crystal; space group; system; method; remark; result
clean (010)-oriented NiSi surface (Pnma convention, b shorter than a and c); -; "surface Ni atom (bonded to 5 Si, and to C and Ni of the adsorbate; 0.3 Å above the adsorbate-free surface's top heavy atom) beside intact adsorbed Ni(CO)4, coverage 0.89 per nm²"; r²SCAN on r²SCAN+rVV10 geometries; "the thin slab distorts; the surface is metastable, as it has a lower form; partly dissociated, with a bond stretched by over 18%; at best metastable, as a reacted form is lower"; "Bader charge of Ni (ground state) -0.03 e; Bader charge of Ni (with the core hole, counting its charge) 0.23 e"
W2N; I4_1/amd; interstitial Ni atom; r²SCAN; -; "Bader charge of Ni -0.88 e; magnetic moment of Ni 0 μB; relaxation volume 15.3 Å³; shortest Ni-W distance 2.21 Å"